Calculated properties

According to r²SCAN with HSE06 band edges, Er on Ga's site in zinc-blende GaAs (F-43m) (with the pure elements as reservoirs) (remark: the guest's 4f shell is frozen; not checked against measurements) has a ΔH$_f$ (E$_F$ = E$_{VBM}$ + E$_g$/2) of -0.37 eV and a ground-state defect charge for E$_F$ − E$_V$ = E$_g$/2 of 0.00 e.

According to DD-RSH-CAM, Ag on In's site in bixbyite In2O3 (Ia-3) (on the 24d site with 6 O neighbours at a mean 2.19 Å) has a minimum stable charge state of -1 e.

According to HSE06 on r²SCAN+rVV10 geometries, wurtzite AlN with Zn on 25% of the cation sites and W on 8.33% of the cation sites (stress-free, one quasi-random Al32Zn12W4N48 cell) (remark: this method missed its lab check) has a calculated VBM–CBM gap (counting any defect levels) of 1.1 eV.

At the HSE06 level, a P$_{N}$-F$_{i}$ pair in gallium mononitride (in its lowest form at each charge) (remark: not checked against measurements) shows a formation enthalpy change ΔH$_f$ of the defect (q = -1, E$_F$ = E$_{VBM}$) at -1.5% hydrostatic volumetric strain of 424 meV, a formation enthalpy change ΔH$_f$ of the defect (q = -1, E$_F$ = E$_{VBM}$) at +1.5% hydrostatic volumetric strain of -412 meV, a formation enthalpy change of the defect in charge state -1 with -2% equibiaxial strain in the (001) plane, Fermi energy at the valence-band edge of 768 meV, a formation enthalpy change of the defect in charge state -1 with +2% equibiaxial strain in the (001) plane, Fermi energy at the valence-band edge of -876 meV, a change in defect formation energy at -1% strain under uniaxial stress along [100] for charge state -1, most favorable orientation, Fermi level at the VBM of 76 meV and a change in defect formation energy at +1% strain under uniaxial stress along [100] for charge state -1, most favorable orientation, Fermi level at the VBM of -172 meV.

At the HSE06 level, In-doped tetragonal (P42/nmc) Hf$_{0.5}$Zr$_{0.5}$O$_2$ with In on 12.5% of cation sites and compensating vacancies on 3.12% of O sites (stress-free, one quasi-random Hf14Zr14In4O62 cell) (remark: not checked against measurements; the tetragonal cell is distorted, and is tetragonal only on average; the cell is held, and may deform if free) shows a mean electronic dielectric constant of 4.48.

At the harmonic transition-state theory on rev-vdW-DF2 level, the reaction CCHCHCHCH(C)O* + O* → CCHCCHCH(C)O* + OH* on Ru(10-15) (remark: this method missed its lab check on barriers; a much lower path may exist) shows a log10 k$_{fwd}$ (s⁻¹ per site, unit coverages) at 200 °C of -7.0, a log10 k$_{fwd}$ (s⁻¹ per site, unit coverages) at 300 °C of -3.5, a log10 k$_{fwd}$ (s⁻¹ per site, unit coverages) at 400 °C of -1.0 and a base-10 logarithm of the per-site reverse rate constant in s⁻¹ at 300 °C and unit coverages of 3.1.

According to ωB97M-V//ωB97X-D3(BJ), the gas-phase dissociative electron attachment e⁻ + 4-MeOC6H4NH2 → C6H6NO⁻ (SMILES Nc1ccc([O])cc1) + CH3 (parent molecule: 4-methoxyaniline) (remark: not checked against measurements) has a thermochemical threshold at 0 K of 0.75 eV.

According to r2SCAN, the point defect Ta$_{i}$ in 4H-carborundum (P6$_3$mc) (in its lowest form at each charge) (remark: not checked against measurements) has a charge-state transition level (+2/+1) referenced to the VBM of 1.20 eV, a pressure coefficient of ε(+2/+1) − E$_V$ of 1 meV/GPa and a pressure coefficient of E$_C$ − ε(+2/+1) of 1 meV/GPa.

At the r²SCAN+rVV10//rev-vdW-DF2 level, the reaction AlCpI2* → AlCpI* + I* on Al-terminated θ-CuAl2(001) (remark: this method puts whole depositions too far uphill; an adsorbate has partly split) shows an energy change of the surface reaction, each species adsorbed on its own of -0.01 eV.

According to r2SCAN, TiN (Fm-3m) (in tension along [111], other stresses relaxed) has an elastic modulus E in the small-strain limit of 458 GPa.

According to PBEsol ΔSCF on r²SCAN+rVV10 geometries, a surface Si atom (bonded to 3 Co and Si, and to W of the adsorbate; level with the adsorbate-free surface's top heavy atom; one of 2 alike) beside reacted W(CO)6 (split into C5O5W (on Co and Si) and CO (on Co)) on pristine CoSi$_2$(111) terminated by a complete Si–Co–Si triple layer (coverage 0.91 per nm²) (remark: its lab check passed, but had no case like this; other products may be lower) has a Si 2p3/2 core-level binding energy (CLBE, Fermi-level reference, aligned to one measured peak) of 99.14 eV and a silicon 2p3/2 core-electron binding energy shift (ΔCEBE) from the same level in the substrate of -0.44 eV.

According to r²SCAN+rVV10, polar orthorhombic (Pca21) ZrO2 with Ge on 6.25% of the cation sites ((111) film at -1% biaxial strain, one quasi-random Zr30Ge2O64 cell, single domain, axis 1 the long one and 3 along the polarization as counted from fluorite) (remark: not checked against measurements) has a piezoelectric coefficient e$_{33}$ of -2.25 C m⁻², a piezoelectric coefficient e$_{31}$ of -2.23 C m⁻², a piezoelectric coefficient e$_{32}$ of -2.44 C m⁻², a piezoelectric coefficient e$_{15}$ of -0.36 C m⁻² and a piezoelectric coefficient e$_{24}$ of 0.99 C m⁻².

According to ωB97M-V/SMD//B3LYP-D4 with 12 explicit outer waters and a learned potential's vibrations, the aqueous conversion of [Si(C2H3NO2)(OH)3]⁻ (trigonal bipyramidal, singlet, ligand bound by 1 O on N and 1 carbonyl O) to [Si(C2H4NO2)(OH)4]⁻ (trigonal bipyramidal, singlet, ligand bound by 1 O on N, protonated at amide N) (balanced by liquid water; ligand, in any protonation state: acetohydroxamate) (remark: not checked against measurements; unsure by about 10 kJ/mol) has a standard Gibbs energy change at 25 °C of 11.0 kJ mol⁻¹.

According to r2SCAN, Cl segregated at the Σ7 (321)[$\bar{1}$11] symmetric tilt grain boundary in fcc Rh (one solute atom per 0.81 nm²) (remark: only its sign was checked against measurements; the host has moments that may be an artifact) has a ΔW$_{sep}$ per solute atom (Rice-Wang), solute at the most stable site of either fracture surface, negative for embrittlement of -3.61 eV and a ΔW$_{sep}$ (solute at its lowest-energy fracture-surface site) of -0.71 J m⁻².

According to transition-state theory on r²SCAN+rVV10, the reaction OH* + BuSH → SBu* + H2O (BuSH = butanethiol) on model native oxide of W: a-WO$_3$, 4.1 OH nm⁻² (1.46 nm² cell, gas at 10 Pa) (remark: this method missed its lab check on sticking probabilities; an upper limit; from a constrained structure, not a true saddle; one patch of a glass that a learned potential made; with estimated vibrations) has a base-10 logarithm of the per-site net rate in s⁻¹ at 150 °C, assuming no competing reactions of -7.1, a base-10 logarithm of the per-site net rate in s⁻¹ at 250 °C, assuming no competing reactions of -5.8, a base-10 logarithm of the per-site net rate in s⁻¹ at 350 °C, assuming no competing reactions of -4.9 and a base-10 logarithm of the per-site net rate in s⁻¹ at 450 °C, assuming no competing reactions of -4.2.

According to r2SCAN, an O atom (bonded to 3 In and 1 Ga; 2.62 Å from the defect) at an O vacancy holding two H (charge 0; as two H on metals; the missing O was bonded to 1 In and 2 Ga; nearest metals Ga at 1.9 Å, Ga at 2.0 Å, In at 2.3 Å, In at 3.2 Å and Ga at 3.2 Å) in amorphous In-Ga-O with In:Ga = 3:1 (remark: not checked against measurements; a learned potential made the glass; with the core hole its sign may differ) has an initial-state O 1s core-level binding energy shift relative to the O average in the defect-free film of 0.70 eV and an initial-state ΔBE(O 1s) vs. the same atom without the defect of -0.02 eV.

According to CCSD(T)//ωB97X-D3(BJ), electron-impact ion-pair formation from gas-phase CaI$_2$ giving CaI⁺ and I⁻ (remark: not checked against measurements) has a thermochemical threshold at 0 K of 6.72 eV.

At the RPBE on rescaled rev-vdW-DF2 geometries level, substitutional Ti at the Rh site 4.3 Å below the Al/Rh-terminated RhAl(110) surface (remark: the same calculation in rev-vdW-DF2 missed its lab check on pure metals) shows an E$_{sub}$ (Ti replacing Rh, solid Ti and Rh as references) of 2.32 eV.

According to optB88-vdW//rev-vdW-DF2, the decomposition of surface-bound C$_2$H$_2$ to surface-bound CHC and hydrogen adatom on W(110) (remark: the same calculation in rev-vdW-DF2 missed its lab check) has an E$_{TS}$ − E$_{IS}$, with the adsorbed reactant as initial state of 1.18 eV and a saddle-point energy with respect to the gaseous reactant of -3.14 eV.

According to DD-PBE0 on r²SCAN geometries, an extra K atom in amorphous TiO2 (Fermi level at mid-gap) (remark: not checked against measurements; a learned potential made the glass) has a thermodynamically stable charge state of 1 e.

At the B3LYP-D4/C-PCM with no outer waters level, [Ru(C$_6$H$_4$O$_2$)(H$_2$O)$_4$]⁰(aq) (octahedral, singlet, ligand bound by 2 phenolic O; ligand, in any protonation state: catecholate) shows a bond length r(O-H) at the H bearing the most positive charge of 0.971 Å, a zero-point vibrational energy of 487.8 kJ mol⁻¹ and a CN(Ru) of 6.

At the RPBE + Boltzmann transport with electron-phonon scattering level, delafossite CoPdO2 (R-3m) (remark: the same calculation in r2SCAN missed its lab check) shows an electrical resistivity due to phonon scattering at 295 K, current along a of 4.77 micro-ohm cm, a c-axis phonon-limited resistivity at 295 K of 301 micro-ohm cm, a phonon-limited electrical resistivity at 295 K from the direction-averaged conductivity of 7.10 micro-ohm cm and a carrier mean free path of the electrons at 295 K, as the ρλ product over the electron-phonon resistivity of 28.4 nm.

According to HISS, the point defect Ir$_{i}$ in β-trisilicon tetranitride (net spin 0 μB at charge -1 and 1 μB at charge -2) (remark: one charge is never the lowest (negative U)) has a configuration coordinate displacement ΔQ for the -1/-2 transition of 8.85 amu^½ Å and a largest shift in atomic position between the relaxed -1 and -2 charge states of 0.54 Å.

At the detailed balance with unit sticking on optB88-vdW//rev-vdW-DF2 level, the cyclo[CH(SiCl$_3$)CHCHCHCH] ring adsorbed on Si-terminated PtSi(011) (b < a < c setting) (remark: the same calculation in rev-vdW-DF2 missed its lab check on binding energies) shows a common logarithm of the desorption rate coefficient k$_{des}$ in s⁻¹ at 200 °C of -3.4, a common logarithm of the desorption rate coefficient k$_{des}$ in s⁻¹ at 300 °C of 0.5 and a common logarithm of the desorption rate coefficient k$_{des}$ in s⁻¹ at 400 °C of 3.2.